Relaxed structures from a DFT study of these cases, among others:
- the reaction OH(surface) + HCl(g) → Cl(surface) + H2O(g) on a rearranged form of hydroxylated hexagonal La2O3(0001), with OH, after replacing 0.8 OH per nm² by Cl
- the reaction OH(surface) + 1/2 Cl2(g) → Cl(surface) + 1/2 O2(g) + 1/2 H2(g) on a rearranged form of hydroxylated hexagonal La2O3(0001), with OH, after replacing 0.8 OH per nm² by Cl
- the reaction OH(surface) + HCl(g) → Cl(surface) + H2O(g) on a rearranged form of hydroxylated hexagonal La2O3(0001), with OH, after replacing 2.5 OH per nm² by Cl
- the reaction OH(surface) + 1/2 Cl2(g) → Cl(surface) + 1/2 O2(g) + 1/2 H2(g) on a rearranged form of hydroxylated hexagonal La2O3(0001), with OH, after replacing 2.5 OH per nm² by Cl
- the reaction OH(surface) + HCl(g) → Cl(surface) + H2O(g) on a rearranged form of hydroxylated hexagonal La2O3(0001), with OH, after replacing 5.0 OH per nm² by Cl
- the reaction OH(surface) + 1/2 Cl2(g) → Cl(surface) + 1/2 O2(g) + 1/2 H2(g) on a rearranged form of hydroxylated hexagonal La2O3(0001), with OH, after replacing 5.0 OH per nm² by Cl
- the removal of one surface atom as LaCl3(g) on a rearranged form of hydroxylated hexagonal La2O3(0001), with OH, after replacing 5.0 OH per nm² by Cl
- the reaction OH(surface) + HCl(g) → Cl(surface) + H2O(g) on a rearranged form of hydroxylated hexagonal La2O3(0001), with OH, after replacing 7.5 OH per nm² by Cl

They can include metastable forms and reference structures, such as a clean host or a free molecule. Learned potentials proposed many of the starting structures, and made any amorphous part.

The surface at one coverage (ClH11La36O59), relaxed in r2SCAN+rVV10 with the first 45 atoms held:
107
Lattice="11.7859 0 0 -5.893 10.2069 0 0 0 32" pbc="T T F"
O 1.963 1.134 2
O 5.891 1.134 2
O 9.82 1.134 2
O -0.001 4.536 2
O 3.927 4.536 2
O 7.856 4.536 2
O -1.966 7.938 2
O 1.963 7.938 2
O 5.891 7.938 2
La -0.001 2.267 2.603
La 3.928 2.267 2.603
La 7.856 2.267 2.603
La -1.965 5.67 2.603
La 1.963 5.67 2.603
La 5.892 5.67 2.603
La -3.93 9.072 2.603
La -0.001 9.072 2.603
La 3.928 9.072 2.603
O 3.926 0 4.106
O 7.855 0 4.106
O 11.784 0 4.106
O 1.962 3.402 4.106
O 5.891 3.402 4.106
O 9.82 3.402 4.106
O -0.002 6.805 4.106
O 3.926 6.805 4.106
O 7.855 6.805 4.106
La 1.96 1.131 5.585
La 5.888 1.131 5.585
La 9.817 1.131 5.585
La -0.005 4.533 5.585
La 3.924 4.533 5.585
La 7.853 4.533 5.585
La -1.969 7.936 5.585
La 1.96 7.936 5.585
La 5.888 7.936 5.585
O -0.004 2.265 6.241
O 3.924 2.265 6.241
O 7.853 2.265 6.241
O -1.968 5.668 6.241
O 1.96 5.668 6.241
O 5.889 5.668 6.241
O -3.933 9.07 6.241
O -0.004 9.07 6.241
O 3.924 9.07 6.241
O 5.926 1.084 7.986
O 9.865 1.154 7.984
O 7.813 4.537 8.049
O 5.892 7.957 7.983
O 1.893 1.124 8.09
O 3.977 4.582 8.085
O 1.88 7.884 8.123
O -1.949 7.945 8.156
O 0.013 4.55 8.301
La 3.94 2.232 8.7
La 7.891 2.233 8.664
La 5.929 5.762 8.742
La -0.023 9.128 8.691
La 3.888 9.065 8.672
La -0.028 2.22 8.796
La 2.05 5.631 8.751
La -2.077 5.652 8.758
La -3.976 9.051 8.762
O 7.767 6.893 10.074
O 5.526 10.095 10.056
O 5.966 2.871 10.174
O 3.962 0.357 10.327
O 9.425 3.235 10.292
O 4.074 7.204 10.325
O 8.146 0.176 10.399
O 2.563 3.245 10.405
H 5.927 3.683 10.736
H -5.542 10.031 10.735
O 0.027 8.639 11.041
O -1.639 5.875 11.148
O 1.692 5.894 11.138
O 0.131 2.177 11.412
O 5.924 5.219 11.366
O -4.25 9.37 11.504
La 5.954 0.818 11.748
La 9.778 1.352 11.797
La 8.166 4.677 11.812
La 5.92 7.658 11.812
La -2.137 8.091 11.76
La 2.132 8.065 11.839
La 2.3 1.372 11.923
La 3.705 4.718 11.876
La 0.051 4.485 11.958
O 7.607 2.43 12.64
O 4.484 2.564 12.758
O 4.453 9.412 12.787
O -3.871 6.759 13.184
O -1.789 3.601 13.326
O 3.865 6.689 13.305
O -1.814 10.037 13.265
O 1.92 3.618 13.387
O 1.575 9.918 13.42
H 7.688 2.178 13.566
H 4.045 9.264 13.647
H 4.352 2.377 13.692
Cl -0.008 6.926 13.873
H -3.693 6.81 14.127
H 1.12 9.462 14.138
H -1.554 9.821 14.165
H -1.83 3.673 14.283
H 1.909 3.808 14.329
H 3.716 6.74 14.253

The surface at one coverage (Cl3H9La36O57), relaxed in r2SCAN+rVV10 with the first 45 atoms held:
105
Lattice="11.7859 0 0 -5.893 10.2069 0 0 0 32" pbc="T T F"
O 1.963 1.134 2
O 5.891 1.134 2
O 9.82 1.134 2
O -0.001 4.536 2
O 3.927 4.536 2
O 7.856 4.536 2
O -1.966 7.938 2
O 1.963 7.938 2
O 5.891 7.938 2
La -0.001 2.267 2.603
La 3.928 2.267 2.603
La 7.856 2.267 2.603
La -1.965 5.67 2.603
La 1.963 5.67 2.603
La 5.892 5.67 2.603
La -3.93 9.072 2.603
La -0.001 9.072 2.603
La 3.928 9.072 2.603
O 3.926 0 4.106
O 7.855 0 4.106
O 11.784 0 4.106
O 1.962 3.402 4.106
O 5.891 3.402 4.106
O 9.82 3.402 4.106
O -0.002 6.805 4.106
O 3.926 6.805 4.106
O 7.855 6.805 4.106
La 1.96 1.131 5.585
La 5.888 1.131 5.585
La 9.817 1.131 5.585
La -0.005 4.533 5.585
La 3.924 4.533 5.585
La 7.853 4.533 5.585
La -1.969 7.936 5.585
La 1.96 7.936 5.585
La 5.888 7.936 5.585
O -0.004 2.265 6.241
O 3.924 2.265 6.241
O 7.853 2.265 6.241
O -1.968 5.668 6.241
O 1.96 5.668 6.241
O 5.889 5.668 6.241
O -3.933 9.07 6.241
O -0.004 9.07 6.241
O 3.924 9.07 6.241
O 5.85 1.081 7.987
O 1.913 1.15 7.979
O 3.967 4.528 8.043
O 5.891 7.958 7.989
O 9.886 1.123 8.095
O 7.809 4.585 8.086
O -1.889 7.888 8.122
O 1.933 7.949 8.149
O -0.036 4.552 8.303
La 3.878 2.23 8.666
La 7.847 2.234 8.694
La 2.063 5.649 8.73
La 5.846 5.758 8.73
La -3.895 9.071 8.683
La 0.015 9.13 8.694
La 0.027 2.221 8.805
La -2.061 5.641 8.755
La 3.964 9.046 8.764
O -5.545 10.12 10.037
O 5.83 2.874 10.145
O 4.006 6.866 10.053
O 7.785 0.35 10.304
O 2.304 3.239 10.266
O -4.062 7.215 10.341
O 3.626 0.213 10.431
O 9.211 3.236 10.435
H 5.845 3.68 10.716
H 5.541 10.043 10.727
O 1.589 5.888 11.084
O -0.095 8.674 11.077
O -1.728 5.885 11.169
O 5.858 5.219 11.332
O -0.152 2.177 11.466
O 4.214 9.345 11.466
La 5.837 0.85 11.711
La 2.006 1.377 11.837
La 3.598 4.713 11.764
La 5.838 7.654 11.806
La 2.082 8.084 11.777
La 9.472 1.324 11.924
La -0.033 4.497 11.933
La 8.034 4.714 11.872
La -2.161 8.023 11.889
O 4.22 2.502 12.553
O 7.324 2.557 12.731
O -4.481 9.392 12.724
O 3.846 6.761 13.154
O 1.784 10.034 13.219
O 1.841 3.639 13.281
O 7.876 6.684 13.292
H 4.129 2.359 13.502
H -4.172 9.265 13.629
H 7.433 2.423 13.679
Cl 0.102 6.878 13.78
Cl -1.893 3.564 14.022
Cl -1.722 10.064 14.014
H 3.661 6.779 14.098
H 1.437 9.896 14.107
H 1.718 3.729 14.231
H -3.738 6.644 14.238

The surface at one coverage (Cl3H9La36O57), relaxed in r2SCAN+rVV10 with the first 45 atoms held:
105
Lattice="11.7859 0 0 -5.893 10.2069 0 0 0 32" pbc="T T F"
O 1.963 1.134 2
O 5.891 1.134 2
O 9.82 1.134 2
O -0.001 4.536 2
O 3.927 4.536 2
O 7.856 4.536 2
O -1.966 7.938 2
O 1.963 7.938 2
O 5.891 7.938 2
La -0.001 2.267 2.603
La 3.928 2.267 2.603
La 7.856 2.267 2.603
La -1.965 5.67 2.603
La 1.963 5.67 2.603
La 5.892 5.67 2.603
La -3.93 9.072 2.603
La -0.001 9.072 2.603
La 3.928 9.072 2.603
O 3.926 0 4.106
O 7.855 0 4.106
O 11.784 0 4.106
O 1.962 3.402 4.106
O 5.891 3.402 4.106
O 9.82 3.402 4.106
O -0.002 6.805 4.106
O 3.926 6.805 4.106
O 7.855 6.805 4.106
La 1.96 1.131 5.585
La 5.888 1.131 5.585
La 9.817 1.131 5.585
La -0.005 4.533 5.585
La 3.924 4.533 5.585
La 7.853 4.533 5.585
La -1.969 7.936 5.585
La 1.96 7.936 5.585
La 5.888 7.936 5.585
O -0.004 2.265 6.241
O 3.924 2.265 6.241
O 7.853 2.265 6.241
O -1.968 5.668 6.241
O 1.96 5.668 6.241
O 5.889 5.668 6.241
O -3.933 9.07 6.241
O -0.004 9.07 6.241
O 3.924 9.07 6.241
O 9.859 1.111 8.017
O 3.925 4.576 7.965
O 5.932 7.991 8.001
O 1.897 1.061 8.134
O 5.941 1.161 8.056
O 7.835 4.503 8.05
O 1.86 7.877 8.135
O 0.01 4.562 8.163
O -1.961 7.947 8.317
La 7.933 2.242 8.736
La -0.038 2.289 8.748
La 3.901 2.296 8.732
La 2.036 5.602 8.693
La 5.874 5.722 8.682
La 3.871 9.021 8.662
La -2.043 5.58 8.761
La -3.968 9.049 8.805
La 0.014 9.193 8.756
O 9.783 3.307 10.073
O 5.478 3.742 10.189
O 2.271 10.114 10.237
O 2.379 3.326 10.332
O 4.211 6.896 10.328
O 7.47 6.522 10.379
O 4.13 0.648 10.469
O 5.261 9.744 10.467
H 6.131 3.257 10.747
H -0.061 0.275 10.797
O 1.592 5.892 11.029
O -0.024 8.719 11.133
O 0.144 1.887 11.201
O -1.644 5.844 11.163
O -3.947 9.205 11.296
O 7.465 2.461 11.37
La 9.633 1.287 11.726
La 2.075 7.99 11.738
La 0.048 4.321 11.758
La 3.706 4.726 11.784
La 8.135 4.651 11.793
La 5.977 7.772 11.844
La 5.929 0.821 11.972
La 2.28 1.256 11.974
La -2.013 7.993 11.951
O 5.95 5.275 12.656
O 4.429 2.572 12.796
O -1.928 3.401 13.115
O 1.871 3.61 13.246
O 3.814 7.025 13.152
O 2.103 10.134 13.151
O -1.828 10.026 13.387
H 5.976 5.471 13.599
H 4.225 2.551 13.736
Cl 5.605 10.123 13.711
Cl 0.199 6.769 13.776
Cl -3.692 6.831 13.991
H -1.843 3.417 14.073
H 3.76 7.124 14.107
H 2.315 10.001 14.08
H 1.764 3.843 14.173
H -1.893 9.823 14.325

The surface at one coverage (Cl3H9La36O57), relaxed in r2SCAN+rVV10 with the first 45 atoms held:
105
Lattice="11.7859 0 0 -5.893 10.2069 0 0 0 32" pbc="T T F"
O 1.963 1.134 2
O 5.891 1.134 2
O 9.82 1.134 2
O -0.001 4.536 2
O 3.927 4.536 2
O 7.856 4.536 2
O -1.966 7.938 2
O 1.963 7.938 2
O 5.891 7.938 2
La -0.001 2.267 2.603
La 3.928 2.267 2.603
La 7.856 2.267 2.603
La -1.965 5.67 2.603
La 1.963 5.67 2.603
La 5.892 5.67 2.603
La -3.93 9.072 2.603
La -0.001 9.072 2.603
La 3.928 9.072 2.603
O 3.926 0 4.106
O 7.855 0 4.106
O 11.784 0 4.106
O 1.962 3.402 4.106
O 5.891 3.402 4.106
O 9.82 3.402 4.106
O -0.002 6.805 4.106
O 3.926 6.805 4.106
O 7.855 6.805 4.106
La 1.96 1.131 5.585
La 5.888 1.131 5.585
La 9.817 1.131 5.585
La -0.005 4.533 5.585
La 3.924 4.533 5.585
La 7.853 4.533 5.585
La -1.969 7.936 5.585
La 1.96 7.936 5.585
La 5.888 7.936 5.585
O -0.004 2.265 6.241
O 3.924 2.265 6.241
O 7.853 2.265 6.241
O -1.968 5.668 6.241
O 1.96 5.668 6.241
O 5.889 5.668 6.241
O -3.933 9.07 6.241
O -0.004 9.07 6.241
O 3.924 9.07 6.241
O 5.927 1.165 7.964
O 3.967 4.547 7.964
O 1.871 1.077 8.088
O 9.876 1.09 8.113
O 7.82 4.517 8.06
O 0.015 4.575 8.13
O -1.925 7.929 8.127
O 5.881 8.01 8.116
O 1.905 7.901 8.155
La 3.897 2.246 8.662
La 7.873 2.215 8.732
La 0.002 2.326 8.74
La -2.059 5.615 8.723
La 2.066 5.61 8.711
La 5.851 5.712 8.714
La -3.873 9.043 8.736
La -0.002 9.191 8.713
La 3.841 9.029 8.763
O -1.886 3.438 9.916
O -3.873 6.854 9.935
O 7.706 0.134 10.12
O 3.99 6.598 10.129
O 4.051 0.472 10.294
O 5.541 3.175 10.252
O 2.425 3.254 10.295
H 9.201 3.386 10.613
H 7.56 6.212 10.598
H 6.182 3.712 10.76
O 1.479 5.81 11.086
O -0.117 8.539 11.067
O 0.001 1.931 11.211
O -4.213 9.242 11.194
O 4.203 9.219 11.177
O 7.962 2.678 11.546
O 6.317 5.448 11.49
La 5.993 0.94 11.649
La 3.783 4.701 11.651
O -2.038 5.62 11.679
La 2.036 7.973 11.73
La 2.124 1.214 11.806
La 5.864 7.813 11.937
La 9.738 1.13 12.017
La -0.04 4.37 11.952
La -2.118 7.977 11.955
La 7.974 4.576 12.852
O 4.059 0.027 13.107
O 2.048 3.481 13.116
O 3.816 6.761 13.112
O 1.866 10.095 13.129
O -1.733 3.223 13.537
O -3.991 7.059 13.497
Cl 5.398 3.112 13.732
Cl 0.114 6.868 13.859
Cl -5.862 10.167 13.907
H 4.161 0.159 14.055
H 2.217 3.507 14.063
H 3.658 6.685 14.059
H 1.685 9.972 14.066
H -4.036 7.527 14.337
H -1.345 3.006 14.391

The surface at one coverage (Cl6H6La36O54), relaxed in r2SCAN+rVV10 with the first 45 atoms held:
102
Lattice="11.7859 0 0 -5.893 10.2069 0 0 0 32" pbc="T T F"
O 1.963 1.134 2
O 5.891 1.134 2
O 9.82 1.134 2
O -0.001 4.536 2
O 3.927 4.536 2
O 7.856 4.536 2
O -1.966 7.938 2
O 1.963 7.938 2
O 5.891 7.938 2
La -0.001 2.267 2.603
La 3.928 2.267 2.603
La 7.856 2.267 2.603
La -1.965 5.67 2.603
La 1.963 5.67 2.603
La 5.892 5.67 2.603
La -3.93 9.072 2.603
La -0.001 9.072 2.603
La 3.928 9.072 2.603
O 3.926 0 4.106
O 7.855 0 4.106
O 11.784 0 4.106
O 1.962 3.402 4.106
O 5.891 3.402 4.106
O 9.82 3.402 4.106
O -0.002 6.805 4.106
O 3.926 6.805 4.106
O 7.855 6.805 4.106
La 1.96 1.131 5.585
La 5.888 1.131 5.585
La 9.817 1.131 5.585
La -0.005 4.533 5.585
La 3.924 4.533 5.585
La 7.853 4.533 5.585
La -1.969 7.936 5.585
La 1.96 7.936 5.585
La 5.888 7.936 5.585
O -0.004 2.265 6.241
O 3.924 2.265 6.241
O 7.853 2.265 6.241
O -1.968 5.668 6.241
O 1.96 5.668 6.241
O 5.889 5.668 6.241
O -3.933 9.07 6.241
O -0.004 9.07 6.241
O 3.924 9.07 6.241
O 5.894 1.189 7.974
O 7.859 4.519 8.032
O -2.008 7.9 7.995
O 1.993 7.928 8.045
O 9.841 1.09 8.135
O 0.04 4.535 8.148
O 3.882 4.483 8.089
O 5.913 8.005 8.076
O 1.913 1.16 8.172
La 3.965 2.195 8.738
La -0.061 2.301 8.728
La 7.832 2.259 8.681
La -2 5.669 8.719
La 2.022 5.728 8.711
La 5.858 5.693 8.748
La 3.916 8.986 8.716
La -3.849 9.066 8.749
La -0.03 9.092 8.688
O 5.84 3.374 9.942
O -3.875 6.854 9.895
O -1.923 3.394 9.979
O 3.971 6.777 10.1
O -1.642 10.046 10.171
O 1.502 10.13 10.338
O -0.089 7.308 10.378
H 6.528 3.556 10.62
H 9.125 3.56 10.604
H 7.627 6.294 10.65
O 1.848 5.283 11.079
O 4.187 9.384 11.102
O 0.196 2.14 11.188
O 3.592 2.463 11.203
O -4.254 9.256 11.232
O 7.824 2.723 11.549
La 2.026 7.905 11.519
La 5.811 1.179 11.646
O -2.239 5.589 11.699
O 6.258 5.606 11.685
La -2.022 7.977 11.68
La 9.738 1.284 11.903
La -0.144 4.546 11.93
La 3.958 4.68 11.866
La 5.767 7.935 12.003
La 2.035 1.109 12.214
La 7.918 4.587 12.986
O -1.678 10.068 13.018
O 3.699 6.911 13.074
O -1.748 3.267 13.461
Cl 0.105 7.024 13.587
Cl 1.814 10.101 13.555
Cl 11.546 0.087 13.901
Cl 5.514 3.149 13.928
Cl 1.861 3.599 13.867
H -1.453 9.951 13.949
H 3.436 6.967 14
Cl -3.86 7.348 14.019
H -1.315 2.996 14.279

The surface at one coverage (Cl9H3La36O51), relaxed in r2SCAN+rVV10 with the first 45 atoms held:
99
Lattice="11.7859 0 0 -5.893 10.2069 0 0 0 32" pbc="T T F"
O 1.963 1.134 2
O 5.891 1.134 2
O 9.82 1.134 2
O -0.001 4.536 2
O 3.927 4.536 2
O 7.856 4.536 2
O -1.966 7.938 2
O 1.963 7.938 2
O 5.891 7.938 2
La -0.001 2.267 2.603
La 3.928 2.267 2.603
La 7.856 2.267 2.603
La -1.965 5.67 2.603
La 1.963 5.67 2.603
La 5.892 5.67 2.603
La -3.93 9.072 2.603
La -0.001 9.072 2.603
La 3.928 9.072 2.603
O 3.926 0 4.106
O 7.855 0 4.106
O 11.784 0 4.106
O 1.962 3.402 4.106
O 5.891 3.402 4.106
O 9.82 3.402 4.106
O -0.002 6.805 4.106
O 3.926 6.805 4.106
O 7.855 6.805 4.106
La 1.96 1.131 5.585
La 5.888 1.131 5.585
La 9.817 1.131 5.585
La -0.005 4.533 5.585
La 3.924 4.533 5.585
La 7.853 4.533 5.585
La -1.969 7.936 5.585
La 1.96 7.936 5.585
La 5.888 7.936 5.585
O -0.004 2.265 6.241
O 3.924 2.265 6.241
O 7.853 2.265 6.241
O -1.968 5.668 6.241
O 1.96 5.668 6.241
O 5.889 5.668 6.241
O -3.933 9.07 6.241
O -0.004 9.07 6.241
O 3.924 9.07 6.241
O 5.894 1.178 7.999
O 7.846 4.54 8.029
O -2.006 7.9 7.991
O 1.99 7.917 8.034
O 9.847 1.092 8.136
O 0.049 4.527 8.117
O 3.877 4.479 8.09
O 5.913 8.001 8.093
O 1.922 1.153 8.183
La 3.974 2.201 8.735
La -0.063 2.303 8.738
La 7.845 2.287 8.723
La -1.98 5.665 8.694
La 2.008 5.727 8.713
La 5.844 5.692 8.732
La 3.896 8.997 8.711
La -3.85 9.06 8.737
La -0.022 9.079 8.697
O 5.859 3.317 9.934
O 9.824 3.365 9.901
O -3.861 6.861 9.944
O 3.964 6.774 10.116
O -0.084 7.226 10.331
O -1.56 9.927 10.31
O 1.543 10.045 10.339
H 6.307 3.857 10.62
H 9.429 3.904 10.621
H 7.68 6.192 10.618
O 1.862 5.26 11.085
O 4.203 9.347 11.084
O 0.149 2.186 11.234
O 3.577 2.41 11.168
O -4.267 9.292 11.154
O 6.249 5.447 11.532
La 2.023 7.9 11.517
O -2.234 5.405 11.621
La -2.002 7.888 11.648
La 5.887 1.164 11.682
O 7.837 2.551 11.694
La 3.938 4.583 11.859
La 5.835 7.89 11.86
La 9.742 1.202 11.958
La -0.067 4.531 12.01
La 1.975 1.105 12.221
La 7.835 4.504 12.976
Cl 0.078 6.992 13.537
Cl 1.84 10.003 13.541
Cl 3.76 6.88 13.643
Cl -1.705 10.018 13.629
Cl 1.957 3.562 13.85
Cl 5.712 10.121 13.824
Cl 5.486 3.139 13.915
Cl -3.894 7.24 13.88
Cl -1.656 3.193 14.12

The surface at one coverage (Cl12La36O48), relaxed in r2SCAN+rVV10 with the first 45 atoms held:
96
Lattice="11.7859 0 0 -5.893 10.2069 0 0 0 32" pbc="T T F"
O 1.963 1.134 2
O 5.891 1.134 2
O 9.82 1.134 2
O -0.001 4.536 2
O 3.927 4.536 2
O 7.856 4.536 2
O -1.966 7.938 2
O 1.963 7.938 2
O 5.891 7.938 2
La -0.001 2.267 2.603
La 3.928 2.267 2.603
La 7.856 2.267 2.603
La -1.965 5.67 2.603
La 1.963 5.67 2.603
La 5.892 5.67 2.603
La -3.93 9.072 2.603
La -0.001 9.072 2.603
La 3.928 9.072 2.603
O 3.926 0 4.106
O 7.855 0 4.106
O 11.784 0 4.106
O 1.962 3.402 4.106
O 5.891 3.402 4.106
O 9.82 3.402 4.106
O -0.002 6.805 4.106
O 3.926 6.805 4.106
O 7.855 6.805 4.106
La 1.96 1.131 5.585
La 5.888 1.131 5.585
La 9.817 1.131 5.585
La -0.005 4.533 5.585
La 3.924 4.533 5.585
La 7.853 4.533 5.585
La -1.969 7.936 5.585
La 1.96 7.936 5.585
La 5.888 7.936 5.585
O -0.004 2.265 6.241
O 3.924 2.265 6.241
O 7.853 2.265 6.241
O -1.968 5.668 6.241
O 1.96 5.668 6.241
O 5.889 5.668 6.241
O -3.933 9.07 6.241
O -0.004 9.07 6.241
O 3.924 9.07 6.241
O 9.885 1.096 8.045
O 1.879 1.161 8.004
O 3.995 4.538 8.027
O 7.853 4.489 8.02
O -0.042 4.568 8.027
O 5.794 7.997 7.996
O 5.915 1.191 8.108
O -1.852 7.84 8.08
O 1.957 7.903 8.072
La 1.995 5.571 8.584
La 5.957 5.75 8.572
La -3.842 9.009 8.611
La 3.817 2.219 8.749
La 7.954 2.193 8.736
La 3.825 9.09 8.683
La 0.011 2.382 8.752
La -0.028 9.17 8.847
La -2.08 5.621 8.855
O 3.815 0.011 9.734
O 7.735 6.904 9.791
O 1.983 3.468 9.96
O 9.798 3.26 10.129
O 2.022 10.17 10.081
Cl 3.987 6.745 10.701
Cl 0.393 6.257 10.825
Cl 6.497 4.016 10.898
Cl -5.362 10.01 11.011
O -0.424 8.957 11.788
La 3.563 0.125 11.943
O 4.061 2.353 11.877
O -2.477 5.782 12.015
La 7.176 6.749 11.976
La 2.432 4.006 12.102
La 9.287 3.426 12.282
La 1.696 9.939 12.296
O 7.469 1.932 12.713
La -1.119 7.182 13.099
O -3.302 8.407 13.172
O 4.203 4.791 13.342
Cl 10.203 0.71 13.579
La 5.537 2.864 13.632
O 5.649 7.652 13.608
Cl -0.128 4.4 13.754
Cl 1.877 7.394 14.01
Cl 2.047 1.753 14.074
Cl 7.447 4.966 14.379
La -5.13 9.394 14.38
Cl 5.315 0.068 14.495
La 4.447 6.279 14.929
Cl 4.751 3.821 16.305
Cl 5.819 8.189 16.736

The surface at one coverage (Cl12La36O48), relaxed in r2SCAN+rVV10 with the first 45 atoms held:
96
Lattice="11.7859 0 0 -5.893 10.2069 0 0 0 32" pbc="T T F"
O 1.963 1.134 2
O 5.891 1.134 2
O 9.82 1.134 2
O -0.001 4.536 2
O 3.927 4.536 2
O 7.856 4.536 2
O -1.966 7.938 2
O 1.963 7.938 2
O 5.891 7.938 2
La -0.001 2.267 2.603
La 3.928 2.267 2.603
La 7.856 2.267 2.603
La -1.965 5.67 2.603
La 1.963 5.67 2.603
La 5.892 5.67 2.603
La -3.93 9.072 2.603
La -0.001 9.072 2.603
La 3.928 9.072 2.603
O 3.926 0 4.106
O 7.855 0 4.106
O 11.784 0 4.106
O 1.962 3.402 4.106
O 5.891 3.402 4.106
O 9.82 3.402 4.106
O -0.002 6.805 4.106
O 3.926 6.805 4.106
O 7.855 6.805 4.106
La 1.96 1.131 5.585
La 5.888 1.131 5.585
La 9.817 1.131 5.585
La -0.005 4.533 5.585
La 3.924 4.533 5.585
La 7.853 4.533 5.585
La -1.969 7.936 5.585
La 1.96 7.936 5.585
La 5.888 7.936 5.585
O -0.004 2.265 6.241
O 3.924 2.265 6.241
O 7.853 2.265 6.241
O -1.968 5.668 6.241
O 1.96 5.668 6.241
O 5.889 5.668 6.241
O -3.933 9.07 6.241
O -0.004 9.07 6.241
O 3.924 9.07 6.241
O 2.008 1.137 8.041
O 5.834 1.138 7.961
O 3.893 4.512 7.966
O 7.894 4.473 8.014
O 1.941 7.919 8.043
O -1.945 7.973 8.03
O 9.814 1.165 8.102
O 0.012 4.534 8.114
O 5.871 7.956 8.051
La 3.962 2.317 8.62
La -2.042 5.705 8.624
La 0.047 9.126 8.608
La 0.015 2.177 8.679
La 7.772 2.2 8.736
La 2.056 5.711 8.661
La 5.908 5.668 8.741
La -4.02 9.006 8.734
La 3.912 9.079 8.958
O -3.815 6.74 9.923
O 1.773 10.182 9.904
O 0.139 0.1 10.043
O 5.798 3.381 9.954
O 3.937 6.615 9.995
Cl 1.968 3.474 10.709
Cl -0.147 6.979 10.747
Cl -1.945 3.473 10.777
Cl 4.181 0.22 10.899
O 3.84 9.151 11.625
La 5.573 3.044 12.105
La 1.663 9.723 12.122
La -3.604 6.615 12.189
La 4.194 6.88 12.245
O 6.283 7.871 12.168
La 5.814 10.05 12.23
O 7.343 1.803 12.602
O 7.147 4.619 12.741
La 0.594 5.326 13.059
O 2.039 7.313 13.145
La 8.827 3.26 13.64
Cl 3.396 4.294 13.638
O -1.758 5.5 13.552
Cl -0.065 2.528 13.676
Cl -0.322 9.118 14.262
Cl 9.197 0.229 14.553
Cl -3.584 8.301 14.602
O 0.529 6.046 15.132
Cl 4.691 7.202 15.214
La 1.991 7.767 15.417
La -1.605 6.589 15.646
Cl 8.753 4.229 16.317
Cl 0.069 7.92 17.578
